First-principles data

- Co2Sc2Si in Immm: r²SCAN Re(ε) at 633 nm 3.9, ε″(633 nm) 21
- Al16Pt9Ba2 in Immm: r²SCAN Re(ε) at 633 nm -5.7, ε″(633 nm) 12
- Sr2TiRh4As3 in P-4m2: r²SCAN Re(ε) at 633 nm 4.8, ε″(633 nm) 16
- MgIn5Ga in P4/mmm: r²SCAN Re(ε) at 633 nm -40, ε″(633 nm) 23
- Hf3Ge2 in P4/mbm: r²SCAN Re(ε) at 633 nm 5.5, ε″(633 nm) 15
- Ga3Au4Ca2Sb in P-4m2: r²SCAN Re(ε) at 633 nm -8.7, ε″(633 nm) 14
- GaZnNb4C2 in P-6m2: r²SCAN Re(ε) at 633 nm 4.0, ε″(633 nm) 15
- Rh4La3P4 in Immm: r²SCAN Re(ε) at 633 nm 9.3, ε″(633 nm) 20